First-principles data

The band of the torsion of OH bonded to Hf (mixed with the bend of OH bonded to Hf and Si; one mode per cell) at the reacting site after the step O-HfCl2(OH)* + H2O → O-HfCl(OH)2* + HCl (earlier: HfCl4 binds at O-H and loses Cl as HCl, then H2O replaces the grafted group's Cl with OH, releasing HCl) on α-cristobalite SiO2(101) with a single-silanol density of 4.9 nm⁻² (1.6 nm² cell) was studied in r2SCAN+rVV10 (remark: not checked against measurements; the product may have lower forms; less sure, as it couples to atoms that were held), where its out-of-plane IR intensity per cell equals 54 km/mol.
The band of the symmetric C-H stretch of CH3 bonded to Si (one mode per cell) at the reacting site after the step SiH3CH3(g) → SiH3* + CH3* (at two bonded surface atoms (bare Si and bare Si)) on H/Si(110) (H-capped everywhere but the reacting site) (1.3 nm² cell) was studied in rev-vdW-DF2 (remark: not checked against measurements; the product may have lower forms), where its out-of-plane IR intensity per cell equals 2.2 km/mol.